Simulation summary

When the cation-first AlP-on-Ga$_{3}$InAs$_{4}$ heterojunction at a strain of +1% is calculated with our DFT code (LDA) (remark: positive if it keeps its carrier in the second material), the valence band offset is 0.572 eV and the conduction band offset is 0.584 eV.

When the cation-first AlAs-on-GaIn$_{3}$As$_{4}$ heterojunction at a strain of +0% is calculated with VASP (LAK) (remark: positive if it keeps its carrier in the second material), the valence band offset is 0.297 eV and the conduction band offset is 0.650 eV.